Calculated properties

The reaction H2Se(g) → SeH* + H* (dissociative adsorption) at neighbouring atoms of two dimers in one row (bare Ge and bare Ge) on clean Ge(001)-(2×1) (A = 2.56 nm² per surface cell) was studied in rev-vdW-DF2//r2SCAN+rVV10 (remark: not checked against measurements), where its adsorption energy before reaction (negative if bound) equals -0.74 eV and its reaction energy (from the separated reactants to the product) equals -1.39 eV.

Within r2SCAN+rVV10, the etch step (*O)SnF3 + HF(g) → *OH + SnF4(g) (HF breaking the last Sn-O back bond; once the site has reacted with 2 HF; Sn in place of the reacting Si atom; the site also has a dative bond to *OH) on SiO2(101) surface in the α-cristobalite phase with a silanol number of 4.9 OH/nm² (single silanols) (simulation cell of 1.63 nm²) (remark: not checked against measurements) is found to have an adsorption energy before reaction (negative if bound) of -0.70 eV, a reaction energy (from the separated reactants to the separated products) of 1.14 eV, a reaction energy (from the separated reactants to the separated products, at the best site found) of 1.04 eV, a reaction energy (from the separated reactants to the adsorbed products, before desorption) of -0.14 eV and a desorption energy of the gaseous product of 1.28 eV.

Within HSE06-D3(BJ)//r2SCAN+rVV10, the ligand transfer F* + SnCl4 → Cl* + SnFCl3, which hands Cl to a top Mg atom (originally bonded to 5 F) on MgF2(110) (1.58 nm² cell) (remark: not checked against measurements) is found to have an adsorption energy before reaction (negative if bound) of -1.29 eV, a reaction energy (from the separated reactants to the adsorbed products, before desorption) of -0.89 eV and a reaction energy (from the separated reactants to the separated products, in the surface's lowest form found) of 1.15 eV.

The reaction GaCl3(g) + H* → GaCl2* + HCl(g) (exchange with a surface group; the molecule's Cl atom bonds to the surface group's H atom, and the rest of the molecule stays on the surface) at a surface P atom on InP(001)-(2×2), H-covered (one hydrogen atom per dimer, 1.39 nm² surface cell) was studied in ωB97M-V//r2SCAN+rVV10 (remark: not checked against measurements), where its adsorption energy before reaction (negative if bound) equals -1.93 eV, its reaction energy (from the separated reactants to the separated products) equals 0.33 eV, its reaction energy (from the separated reactants to the adsorbed products, before desorption) equals -0.01 eV and its desorption energy of the gaseous product equals 0.34 eV.

The reaction SbH3(g) → SbH2* + H* (dissociative adsorption) at the two atoms of the upper terrace's last dimer (bare Si and bare Si) on otherwise hydrogen-terminated Si(001) 2x1 surface with rebonded SB-type steps (A = 4.73 nm² per surface cell) was studied in RPBE//r2SCAN+rVV10 (remark: not checked against measurements), where its adsorption energy before reaction (negative if bound) equals 0.03 eV and its reaction energy (from the separated reactants to the product) equals -2.11 eV.

Within HSE06-D3(BJ)//r2SCAN+rVV10 with a CCSD(T) cluster correction, the etch step (*N)2(*NH)Si(OH) + H2O(g) → (*N)(*NH)Si(OH)2 + *NH (H2O breaking the Si-N back bond (to *N), with a neighbouring group of the surface as the proton's relay) on β-Si3N4(0001) surface with 6.0 OH groups and 6.0 NH groups per nm² (simulation cell of 1.50 nm²) (remark: not checked against measurements; the surface is metastable, as it has a lower form) is found to have an adsorption energy before reaction (negative if bound) of -0.56 eV and a reaction energy (from the separated reactants to the product) of 0.78 eV.

Within r2SCAN+rVV10, the ligand transfer F* + TiBr4 → Br* + TiFBr3, which hands Br to a top Zr atom (originally bonded to 6 F) on beta-ZrF4 (100) (surface area of 1.54 nm² per cell) (remark: not checked against measurements) is found to have an adsorption energy before reaction (negative if bound) of -0.91 eV, a reaction energy (from the separated reactants to the separated products) of 0.07 eV, a reaction energy (from the separated reactants to the adsorbed products, before desorption) of -0.83 eV and a desorption energy of the gaseous product of 0.89 eV.

Within ωB97M-V//r2SCAN+rVV10, the reaction O-H* + TiCp2Me2 → O-Ti(C5H5)2Me* + CH4 (first ligand exchange) on anatase TiO2(001) ALD starting surface with 4.7 terminal hydroxyls (OH) per nm² (A = 1.28 nm² per surface cell) (remark: not checked against measurements) is found to have an adsorption energy before reaction (negative if bound) of -0.80 eV, a reaction energy (from the separated reactants to the separated products) of -2.31 eV, a reaction energy (from the separated reactants to the adsorbed products, before desorption) of -2.53 eV and a desorption energy of the gaseous product of 0.22 eV.